Calculated properties

We ran optB88-vdW on LuWF6 (space group Fm-3m) and found that its volume is 19 Å³/atom.
We ran PBEsol+DMFT on Mn2AlGa (space group P4/mmm) and found that its largest lasting moment of a d shell in the paramagnet is 2.378 μB and its largest instantaneous moment of a d shell is 2.847 μB.
We ran EAM (force field) on CoPt5 (space group P4/mmm, tetragonal) and found that its elastic constant C44 is 86.22 GPa, its Poisson's ratio (Hill average) is 0.383, its longitudinal speed of sound in a polycrystal is 4.240 km/s, its transverse speed of sound in a polycrystal is 1.844 km/s and its elastic Debye temperature is 255.3 K.
We ran LDA on Al2B2P3As (space group P3m1, trigonal) and found that its formation energy is -0.2 eV/atom.